Compound; Symmetry; System; Theory; Remark; Result
AcHBrI; R3m; chlorine on the bromine site (Cl(Br)), 1-in-7 replacement; rev-vdW-DF2; -; substitution energy -0.32 eV
FeCo3Ni8; P-31m; -; r2SCAN+rVV10; -; magnetic moment 1.16 μB per atom
monoclinic indium orthoniobate; -; zinc on the niobium site (Zn(Nb)), 1-in-4 replacement; r²SCAN; -; substitution energy 11.08 eV
TaNb2Mo3; Pmma; neutral tantalum on the molybdenum site (Ta(Mo)) (site 2 of 3), pure-element reservoirs, 24-atom supercell; HSE; doubtful: it includes the strain energy of another functional's geometry; formation energy 0.03 eV
Hg2As3Br; C2/c; Ga substituting for Hg, 1 in 12; r²SCAN; -; substitution energy 0.21 eV
Sc2S3 (discandium trisulfide); R-3c; (10-10) surface plane, film thickness 5.5 Å; HISS; doubtful: it includes the strain energy of another functional's geometry; surface energy 0.93 J/m²
BaPbSrCaTe4; P2/m; -; GGA-PBEsol; doubtful; electron effective mass 0.37 electron masses
NbRhCoGa; F-43m; (110) surface, 6.4 Å film; BEEF-vdW; -; magnetic moment 0.00 μB per atom
La2AuGe; P4/mmm; neutral La-on-Au antisite, 32-atom cell; BLYP; -; density of states within about 0.4 eV of the Fermi level 0.951 states/eV per atom
AgAuIn2O4; P2/m; -; LDA; -; hole mass (harmonic mean over directions) 0.531 m_e
TaPt2(0 0 1) surface; Pnma; film thickness 4.3 Å; r²SCAN; -; "mean distance to the nearest neighbour 2.553 Å; distance between the film's outermost nuclei 2.973 Å; shortest distance between two atoms 2.516 Å"
K4Ag3AuZr2S8; C2; -; r²SCAN; doubtful: it includes the strain energy of another functional's geometry; energy of mixing from K2Ag2ZrS4 and K2Au2ZrS4 in the C222 structure 0.447 meV/atom